Calculations on a W atom (in Cl3OW; bonded to O and 3 Cl, and to 3 Co of the surface) of reacted WOCl4 (split into Cl3OW (on Co) and Cl (on Co)) on bare Co(0001) slab (surface coverage 1.19 nm⁻²) with PBEsol ΔSCF on r2SCAN+rVV10 geometries (remark: not checked against measurements; other products may be lower; less sure for a transition metal in a compound) yield a work-function-corrected W 4f7/2 binding-energy shift (φ of the adsorbate-free surface added) relative to W coordinated by O and 4 Cl in the free WOCl<sub>4</sub> molecule of -4.73 eV.